DD-PBE0 on HSE06 geometries predicts that the C-Lu pair (C_O–Lu_Hf) in monoclinic hafnia (charge +2, spin 1/2, on the O site with 3 Hf at a mean 2.08 Å, about C1 symmetry, nucleus: Hf with 6 O at 2.03 to 2.28 Å and 1 C at 2.50 Å, 2.5 Å from the atom with the most spin) (remark: the isotropic part lacks core polarization) has an isotropic hyperfine coupling constant of ¹⁷⁷Hf of 63.6 MHz and a ¹⁷⁷Hf anisotropic hyperfine parameter b (A∥ = a + 2b) of 6.64 MHz. PBEsol on HSE06 geometries predicts that the N-N pair (N_O–N_O) in ordered Hf0.5Zr0.5O2 in Pc (polar orthorhombic phase, Hf and Zr in alternate (001) planes, charge +1, spin 1/2, on the O site with 1 Hf and 2 Zr at a mean 2.11 Å and the O site with 1 Hf and 2 Zr at a mean 2.11 Å, about C1 symmetry, nucleus: Hf with 6 O at 2.05 to 2.23 Å and 2 N at 2.16 to 2.90 Å, 2.16 Å from the atom with the most spin) (remark: the isotropic part lacks core polarization) has an isotropic hyperfine coupling constant of ¹⁷⁷Hf of -4.43 MHz and a ¹⁷⁷Hf anisotropic hyperfine parameter b (A∥ = a + 2b) of 0.73 MHz.